r2SCAN+rVV10 predicts that a free-standing (211) film of 5 cation layers cut from antipolar orthorhombic (Pbca) ZrO2 (indexed on a 10.1 × 5.3 × 5.1 Å cell, with 4 × (O replaced by NH) on each face per 91 Å² cell) (remark: the same calculation in HSE06 missed its lab check; sensitive to the arrangement of H; the k-mesh can miss a band edge) has an ionisation energy from the bulk band edge (mean of both faces) of 6.55 eV.

one-shot HSE06 on r2SCAN+rVV10 orbitals and geometries gives an isolated slab with 6 metal-atom layers built from bulk ferroelectric Pca21 ZrO$_2$ in the (001) orientation (polar axis c, 1×2 cell, with 2 × (OH⁻ added on the positive face and H⁺ added on the negative face), doped with 1 Nb for Zr and 1 N for O per 53 Å² cell, dopants in the middle layers) (remark: not checked against measurements; sensitive to the arrangement of H; the k-mesh can miss a band edge) a surface ionization energy at the positive end of the polarization of 7.05 eV, an ionisation energy I of the surface with negative bound charge of 6.15 eV, an EA (positive polar face) of 2.48 eV, an electron affinity (negative polarization face) of 1.58 eV and a theoretical E$_{gap}$ (counting any surface states) of 4.57 eV.